Simulation summary

| Crystal | Symmetry | Case | Functional | Remark | Result |
|---|---|---|---|---|---|
| InSiTe3 | P-31m, no. 162 | Re_{Si}, x_Re = 16.7% | r2SCAN+rVV10 | - | net spin moment of the cell 1 μB; largest spin moment on one atom 0.526 μB |
| BaS3 | P21212 | La substituting for Ba (10-fold site), 1 in 8 | PBEsol | doubtful: the moment doesn't fit the electron count, so bands are partly filled on this k-mesh | net spin moment of the cell 0.849 μB; largest spin moment on one atom 0.055 μB |
| NbMoCoAl9 | P312 | neutral Nb-on-Al antisite (site 1 of 4), 36-atom cell | PBEsol | doubtful | net spin moment of the cell 0.850 μB |
| alpha-MnMoO4 | - | Ga_{Mn} (site 2 of 2), 1/4 substitution | PBEsol | not the ground state | net spin moment of the cell 14 μB; largest spin moment on one atom 3.976 μB |
| Rb2CdSe2O6 | R-3m, no. 166 | Bi_{Se}, 1/6 substitution | r2SCAN | - | net spin moment of the cell 1 μB; largest spin moment on one atom 0.242 μB |
| Cs2FeNiC6N6 | Fm-3m, no. 225 | neutral V_{N}, 32-atom supercell | r2SCAN+rVV10 | - | net spin moment of the cell 3 μB; largest spin moment on one atom 1.700 μB |
| LiBaBO3 | P21/c | Zn substituting for B, 25% Zn | r2SCAN | - | net spin moment of the cell 1 μB; largest spin moment on one atom 0.329 μB |
| tavorite-type FeSO4F | C2/c, no. 15 | Cd_{Fe}, 1/4 substitution | r2SCAN+rVV10 | not the ground state | net spin moment of the cell 14 μB; largest spin moment on one atom 4.044 μB |